First-principles data

- wurtzite-type AlN with lanthanum substituted on 8.33% of the cation sites, relaxed lattice parameters and positions (zero stress), one Al44La4N48 SQS, no configurational averaging: HSE06 on r2SCAN+rVV10 geometries (remark: this method missed its lab check) calculated VBM–CBM gap (counting any defect levels) 4.23 eV
- wurtzite-type AlN with scandium substituted on 45.8% of the cation sites, relaxed lattice parameters and positions (zero stress), one Al26Sc22N48 SQS, no configurational averaging: HSE06 (remark: this method missed its lab check) calculated VBM–CBM gap (counting any defect levels) 4.16 eV